r2SCAN+rVV10 gives the band of the Si-O stretch of OH bonded to Si (3 modes per cell) at the reacting site before the step O-H* + SiMe3Cl → O-SiMe3* + HCl on amorphous SiO2 with a surface OH density of 4.1 nm⁻² (supercell cross-section 1.5 nm²) (remark: such values missed their lab check in r2SCAN+rVV10; one small patch, and a learned potential made the glass) a harmonic frequency ω of the band's lowest-frequency mode of 933 cm⁻¹, a highest harmonic frequency in the band of 978 cm⁻¹, a harmonic IR band position for out-of-plane polarization of 965 cm⁻¹ and an IR frequency in the harmonic approximation, with the E-field along the surface of 946 cm⁻¹.
r2SCAN+rVV10 gives the band of the rock of CH2 bonded to C and Ir (mixed with the rock of CH3 bonded to C; 2 modes per cell) at the reacting site after the step ZnEt* → Zn* + Et* (earlier: ZnEt2 dissociates at its bond to Et) on clean Ir(111) surface (supercell cross-section 1.0 nm²) (remark: such values missed their lab check in r2SCAN+rVV10; noisy force constants; the product may have lower forms) a harmonic frequency ω of the band's lowest-frequency mode of 654 cm⁻¹ and a highest harmonic frequency in the band of 664 cm⁻¹.
r2SCAN+rVV10 predicts that the band of the bend of OH bonded to two Al (the 3rd highest in wavenumber of 4 such; 4 modes per cell) at the reacting site after the step O-H* + MoCl5 → O-MoCl4* + HCl on hydroxylated α-Al2O3(0001) surface with 15.3 bridging OH groups per nm² (supercell cross-section 1.4 nm²) (remark: such values missed their lab check in r2SCAN+rVV10; the product may have lower forms) has a harmonic frequency ω of the band's lowest-frequency mode of 874 cm⁻¹ and a highest harmonic frequency in the band of 892 cm⁻¹.